Calculated properties

Q: What does DFT (PBEsol) give for Pt10Tl2AsP (Pmmm, no. 47) (uniaxial strain ε = -0.8% along [100])?
A: The maximum distance from Pt to its first-shell neighbors is 2.951 Å and the mean transverse strain ε_trans is 0.331 %.

Q: What does DFT (PBE) give for HfPtSi2 (Pmn21, no. 31)?
A: The maximum distance from Pt to its first-shell neighbors is 2.662 Å.

Q: What does DFT-LDA give for Nb2Mo4IrPt (Pm, no. 6) (uniaxial strain ε = -1.6% along [010])?
A: The maximum distance from Pt to its first-shell neighbors is 2.816 Å and the mean transverse strain ε_trans is 0.420 %.

Task: estimate the DFT (PBEsol) result for PtNiGeSi (Pm, no. 6) (under biaxial strain of -2% in the (100) plane).
Answer: maximum distance from Pt to its first-shell neighbors 3.013 Å and out-of-plane strain normal to (100) 2.171 %

Q: What does DFT (PBE) give for PtPdNi2Si4 (Pm) (-2% biaxial strain in the (100) plane)?
A: The maximum distance from Pt to its first-shell neighbors is 2.874 Å and the out-of-plane strain normal to (100) is 2.052 %.

Q: What does DFT (PBEsol) give for ZrPtSi (Pnma) (-1.5% biaxial strain in the (001) plane)?
A: The maximum distance from Pt to its first-shell neighbors is 2.514 Å and the out-of-plane strain normal to (001) is 1.101 %.

Q: What does DFT (PBEsol) give for Pt10HgPbSi2 (Pmmm, no. 47) (under biaxial strain of -1% in the (100) plane)?
A: The maximum distance from Pt to its first-shell neighbors is 2.924 Å and the out-of-plane strain normal to (100) is 1.300 %.

Task: estimate the DFT (PBEsol) result for PtCu3Al8 (C222, no. 21) (under biaxial strain of +1.5% in the (001) plane).
Answer: maximum distance from Pt to its first-shell neighbors 2.612 Å and out-of-plane strain normal to (001) -1.527 %

Task: estimate the DFT (PBE) result for FeCo5Pt6 (Cmmm, no. 65) (under biaxial strain of +3% in the (001) plane).
Answer: maximum distance from Pt to its first-shell neighbors 2.794 Å and out-of-plane strain normal to (001) -1.533 %

Q: What does DFT (PBEsol) give for RuCoIrPtSi8 (Pmm2, no. 25)?
A: The maximum distance from Pt to its first-shell neighbors is 2.546 Å.

Q: What does DFT (PBE) give for Fe3CoPt4 (C2/m, no. 12) (uniaxial strain ε = +1% along [001])?
A: The maximum distance from Pt to its first-shell neighbors is 2.727 Å and the mean transverse strain ε_trans is -0.279 %.

Task: estimate the DFT (PBEsol) result for PtPdSi2 (P21/m, no. 11) (uniaxial strain ε = -1.2% along [001]).
Answer: maximum distance from Pt to its first-shell neighbors 2.894 Å and mean transverse strain ε_trans 0.446 %

Q: What does DFT (PBE) give for Fe2Co2PtNi3 (Pmm2, no. 25) (uniaxial strain ε = -2.4% along [100])?
A: The maximum distance from Pt to its first-shell neighbors is 2.632 Å and the mean transverse strain ε_trans is 0.954 %.

Q: What does r2SCAN meta-GGA give for Pt2SnSi (Pmn21, no. 31) (under biaxial strain of +1% in the (001) plane)?
A: The maximum distance from Pt to its first-shell neighbors is 2.984 Å and the out-of-plane strain normal to (001) is -1.016 %.

Q: What does DFT (PBE) give for Ru5Pt3Ag2 (Cmmm, no. 65) (uniaxial strain ε = -3% along [100])?
A: The maximum distance from Pt to its first-shell neighbors is 2.852 Å and the mean transverse strain ε_trans is 1.150 %.

Task: estimate the DFT (PBEsol) result for Fe3PtNi8 (Pmmm) (-3% biaxial strain in the (001) plane).
Answer: maximum distance from Pt to its first-shell neighbors 2.582 Å and out-of-plane strain normal to (001) 3.438 %

Q: What does DFT (PBEsol) give for PtNi3SiGe3 (Pm) (-1.2% biaxial strain in the (001) plane)?
A: The maximum distance from Pt to its first-shell neighbors is 2.810 Å and the out-of-plane strain normal to (001) is 1.447 %.

Task: estimate the r2SCAN+rVV10 result for WPtS2Se2 (C2/m, no. 12) (under 1 GPa pressure).
Answer: maximum distance from Pt to its first-shell neighbors 2.543 Å and volumetric change -2.652 %